Calculated properties

Compound	Symmetry	Case	Theory	Calculated smallest direct gap [eV]	lab value
YScSi2O7	#5	in the ScInSi2O7 lattice	PBEsol	4.934	-
GaIn2P3	#44	uniaxially strained by +0.75% along [100]	GW (G₀W₀@PBEsol)	1.666	-
4H-SiC	#186	-	HSE06@PBE	4.431	SiC (cubic, F-43m): smallest direct gap 6.0 eV (300 K)
MgBaNa2PNO8	#143	uniaxially strained by +1.2% along [11-20]	rev-vdW-DF2	4.461	-